With PBE, we obtain for a neutral molybdenum vacancy in Mo2TiSi6 (space group C222) (36-atom cell, chemical potentials of the pure elements) an E_f of 3.25 eV.
With AM05, we obtain for a neutral Sb-on-S antisite (next to 1 Bi and 2 Sb) in a sheet of BiSbS3 (20-atom cell, from the pure elements) (remark: doubtful: it includes the strain energy of another functional's geometry) an E_f of 1.28 eV.
Calculations on neutral copper on the cobalt site in CuCo (space group P-6m2) (36-site supercell, μ_Cu at the Cu-rich limit) with PET-OMat-S (machine-learned potential) yield an E_f of 0.23 eV.
With LDA, we obtain for a neutral hafnium vacancy (next to 3 S and 3 Se) in HfSSe (space group Cm) (27-atom cell, chemical potentials of the pure elements) (remark: doubtful: it includes the strain energy of another functional's geometry) an E_f of 6.57 eV.
Calculations on neutral selenium on the tin site (next to 6 Se) in Sn2SSe3 (space group P3m1) (24-atom cell, chemical potentials of the pure elements) with PBE+D3(BJ) yield an E_f of 1.53 eV.
Calculations on a neutral selenium vacancy (next to 3 Ta) in MoTaSe4 (space group P-6m2) (24-atom cell, chemical potentials of the pure elements) with SCAN (remark: doubtful: it includes the strain energy of another functional's geometry) yield an E_f of 2.75 eV.
With PBE, we obtain for a neutral tellurium vacancy (site 3 of 5) in GaAuSc2Te5 (space group P3m1) (36-atom cell, chemical potentials of the pure elements) (remark: doubtful: it includes the strain energy of another functional's geometry) an E_f of 1.42 eV.
With BLYP+D3, we obtain for a neutral oxygen vacancy (next to 1 O, 2 Si and 1 Sn) in SnGeSi2O8 (space group Cmmm) (24-atom cell, chemical potentials of the pure elements) (remark: doubtful: it includes the strain energy of another functional's geometry) an E_f of 3.44 eV.
Calculations on neutral antimony on the phosphorus site in GaInAlPSb2 (space group P2_1) (24-atom cell, chemical potentials of the pure elements) with PBEsol yield an E_f of 0.50 eV.
Calculations on a neutral interstitial copper atom in Pb6SSe3Te2 (space group P3m1) (48-atom cell, chemical potentials of the pure elements) with r²SCAN (remark: doubtful) yield an E_f of 1.09 eV.
Calculations on neutral zinc on the cadmium site in ZnCdSeTe (space group Cm) (+2.25% biaxial epitaxial strain on (11-20) (ordered-phase indexing), 32-atom simulation cell, elemental phases as reference) with PBEsol (remark: doubtful: it includes the strain energy of another functional's geometry) yield an E_f of 0.21 eV.
With LAK, we obtain for a neutral silicon vacancy (site 1 of 2) in kyanite (Al2SiO5) (32-atom cell, chemical potentials of the pure elements) (remark: doubtful: it includes the strain energy of another functional's geometry) an E_f of 14.65 eV.
With LDA, we obtain for neutral silicon on the germanium site in SiGe (space group C2/m) (Si-rich limit, 36-atom supercell under -1% (11-20) biaxial strain ({110} of the parent cubic lattice)) (remark: doubtful) an E_f of 0.02 eV.
With PBEsol, we obtain for a neutral C interstitial in LaPd2Zn (space group P63/mmc) (32-atom cell, from the pure elements) an E_f of 2.27 eV.
Calculations on a neutral native nitrogen interstitial in Zr2CN (space group Pmmm) (+3% equibiaxial strain in (100) ∥ cubic {110}, supercell size: 32 atoms, pure elemental reservoirs) with PBE (remark: doubtful: it includes the strain energy of another functional's geometry) yield an E_f of 2.32 eV.
With MACE-MPA-0 (machine-learned potential), we obtain for a neutral Sn vacancy in GeSnO4 (space group P21/c) (36-atom cell, from the pure elements) an E_f of 10.75 eV.
With LAK, we obtain for neutral iridium on the iron site in Mn2IrFe (space group Fm-3m) (32-atom cell, chemical potentials of the pure elements) (remark: doubtful: it includes the strain energy of another functional's geometry) an E_f of -1.42 eV.
Calculations on a neutral aluminum vacancy in Al2CoRh (space group P4/mmm) (32-atom cell, chemical potentials of the pure elements) with PBE yield an E_f of 2.84 eV.
Calculations on neutral aluminum on the calcium site in MgCu2-type Al2Ca (24-site supercell, μ_Al at the Al-rich limit) with SevenNet-l3i5 (machine-learned potential) yield an E_f of 0.60 eV.
Calculations on a neutral Se vacancy in PbSnSe2 (space group R-3m) (28-atom cell, from the pure elements) with PET-MAD-S 1.6 (machine-learned potential) yield an E_f of 2.29 eV.
With PBE, we obtain for a neutral Ta-on-Nb antisite in TaNbC2 (space group R-3m) (28-atom cell, from the pure elements) an E_f of -0.06 eV.
With SevenNet-0 (machine-learned potential), we obtain for a neutral Ge vacancy (site 1 of 2) in HfZrGe2O8 (space group I-4) (24-atom cell, from the pure elements) an E_f of 10.89 eV.
With PBEsol, we obtain for a neutral oxygen vacancy (site 2 of 4) in NiLiP2O7 (space group C2) (33-atom cell, chemical potentials of the pure elements) an E_f of 1.34 eV.
Calculations on a neutral aluminum vacancy in GaAlN2 (space group P-4m2) (32-atom cell, chemical potentials of the pure elements) with r²SCAN+D3(BJ)-ATM (remark: doubtful: the cell, or its vacuum, may be too small for this result) yield an E_f of 9.09 eV.